1. Ta4Ru3 (space group P6/mmm): GGA-PBEsol single-crystal elastic constant C33 454.3 GPa, single-crystal elastic constant C44 58.00 GPa, ν (Hill average) 0.349, polycrystalline longitudinal sound velocity 4.986 km/s, transverse elastic wave velocity in the polycrystal 2.401 km/s, Debye temperature from elastic wave velocities 318.7 K
2. Cs₂KTl₃I₆ (space group Cm): GGA-PBEsol directional harmonic mean hole mass ⟨1/m_h*⟩⁻¹ 1.702 m_0, VRH shear modulus G 5.11 GPa, VRH Young's modulus 13.60 GPa, max. Γ phonon freq. (computed cell) 96.91 1/cm, E_mix (ref. KTlI₂ and CsTlI₂, both R3m) 3.034 meV per atom, ν (Hill average) 0.332
3. ordered W₀.₅Mo₀.₅O₃ (space group R3m): r²SCAN mean atomic volume 14.1 A^3/atom
4. CdPbN₂ (space group I4̄2d): vdW-DF-cx mean atomic volume 17.2 A^3/atom
5. ordered Ga₀.₅Al₀.₅P (space group Cm): GFN1-xTB (tight binding) mean atomic volume 21.9 A^3/atom
6. OsRuSb₄ (space group P2/m): PET-MAD-S 1.6 (machine-learned potential) VRH shear modulus G 87.51 GPa, VRH Young's modulus 211.1 GPa, ν (Hill average) 0.206, polycrystalline longitudinal sound velocity 4.882 km/s, transverse elastic wave velocity in the polycrystal 2.969 km/s, Debye temperature from elastic wave velocities 350.1 K
7. MgGe₄O₉ (space group C2): r2SCAN+rVV10 computed smallest valence-to-conduction band gap at the same k-point 3.687 eV
8. BaPbF₄ (space group P4/mmm): GGA-PBEsol (remark: without LO-TO splitting) highest optical phonon frequency at Γ 324 1/cm
9. beta-silicon nitride, under biaxial strain of +1.5% in the (0001) plane: HSE06+BSE lowest direct exciton binding energy 0.430 eV, real part of the complex refractive index at 589 nm with excitonic effects 2.064 [experiment: unstrained Si3N4 (β, P63/m): refractive index = 2.05 (at 589 nm, least principal value); unstrained Si3N4 (γ, spinel, Fd-3m): exciton binding energy = 0.65 eV (approximate)]
10. ordered CuIn₀.₅Ga₀.₅Te₂ (space group I4̄2m): PET-OMat-S (machine-learned potential) single-crystal elastic constant C44 28.89 GPa, ν (Hill average) 0.306, polycrystalline longitudinal sound velocity 3.544 km/s, transverse elastic wave velocity in the polycrystal 1.873 km/s, Debye temperature from elastic wave velocities 201.4 K
11. NiCo₂Si₂ (space group P3m1): PET-OMat-S (machine-learned potential) (remark: without LO-TO splitting) highest optical phonon frequency at Γ 460 1/cm
12. LiSO3F (space group C2/m): HSE06+D3(BJ) computed smallest valence-to-conduction band gap at the same k-point 8.197 eV